Simulation summary

Compound	Space group	Functional	Remark	Bulk modulus K [GPa]
hexagonal PdNi	P6̄m2	EAM (force field)	-	152
cubic Al₄P₃N	P4̄3m	DFT (LDA)	-	108
Li7Sn2	Cmmm	PET-OMAD-S (machine-learned potential)	-	28
monoclinic Mo₄S₃Se₄Te	Pm	GFN1-xTB (tight binding)	doubtful: it relaxed to a cell whose proportions differ from the given one's by over 8%	52